First-principles data

When a molecule of O2 occupying an interstice of an amorphous InGaZnO4 network quenched at 3 kelvin per picosecond (site: beside a void, form at q = 0: triplet O2, metal bonds: none on either O, EC − EF = 0 eV, reference: O2(g)) is calculated with HSE06 (relaxed in HSE06) (remark: a learned potential made the glass; not checked against measurements, and a related check on crystals missed; without dispersion; one site in one model), the defect formation energy E^f[X^q] for q = 0 is 0.89 eV, the defect formation energy E^f[X^q] for q = -1 is 0.26 eV and the defect formation energy E^f[X^q] for q = -2 is -0.12 eV.
We ran rev-vdW-DF2 on CCHCHCO adsorbed on Ru(0001) (remark: this method missed its lab check) and found that its ΔEf (vs. CH4(g), H2O(g), H2(g)) is 3.58 eV.
We ran RPBE//rev-vdW-DF2 on adsorbed cyclo-CCCHCH(O)CHCH on the (110) surface of molybdenum (remark: the same calculation in rev-vdW-DF2 missed its lab check; some starts fell apart, so it may be short-lived) and found that its ΔEf (vs. H2O(g), CH4(g), H2(g)) is 7.31 eV.
When self-trapped holes (a peroxide at charge +2) in amorphous In-Ga-Zn oxide (In:Ga:Zn = 1:1:2) (on atoms within a few Å of an O site at the top of the valence band, originally bonded to Zn at 1.95 Å, Zn at 2.02 Å, In at 2.12 Å, In at 2.35 Å, Fermi level at the conduction band minimum, against the perfect film) is calculated with DFT-HSE06 (remark: a learned potential made the glass; not checked against measurements, and a related check on crystals missed; one site in one model), the defect formation energy E^f[X^q] for q = +2 is 3.91 eV.
We ran HSE06 (relaxed in HSE06) on Cl occupying the oxygen site in amorphous 10:1:1 In-Ga-Zn oxide (O site, pre-defect bonds to In of 2.01/2.12/2.14 Å, EF = EC, vs. ½Cl2 and ½O2) (remark: a learned potential made the glass; not checked against measurements; one site in one model) and found that its defect formation energy E^f[X^q] for q = +1 is 1.23 eV and its defect formation energy E^f[X^q] for q = -1 is 2.75 eV.
When Cl on O's site in amorphous Ga2O3 (at an O site originally bonded to Ga at 1.83 Å, Ga at 1.91 Å, Ga at 1.92 Å, Fermi level at the conduction band minimum, against ½Cl2 and ½O2) is calculated with DFT-r2SCAN (remark: a learned potential made the glass; not checked against measurements; one site in one model; the ion has left its site, so it's more like an interstitial near a neutral vacancy), the defect formation energy E^f[X^q] for q = -1 is 3.50 eV.
When interstitial F in amorphous In-Ga oxide (In:Ga = 2:1) (at a site where it rests at charge -1 as a fluoride ion, with F bonded to In at 2.09 Å, In at 2.40 Å, In at 2.41 Å, Fermi level at the conduction band minimum, against ½F2) is calculated with DFT-r2SCAN (remark: a learned potential made the glass; not checked against measurements; one site in one model; includes a lasting rearrangement of the glass), the defect formation energy E^f[X^q] for q = -1 is -2.91 eV.
We ran r2SCAN+rVV10//rev-vdW-DF2 on CHNH2 on the Si-terminated C49-TiSi2(021) surface (a < c < b) (remark: the same calculation in rev-vdW-DF2 missed its lab check) and found that its ΔEf (vs. CH4(g), NH3(g), H2(g)) is 1.00 eV.